[DFT-PBEsol] In₃Al₂As₄Sb [Imm2], (100) slab, 8.5 Å thick: γ_surf = 0.58 J m⁻²
[PET-OMat-S (machine-learned potential)] Mn3Rh [Pm-3m], (111) surface, 6.2 Å film: γ_surf = 2.17 J m⁻²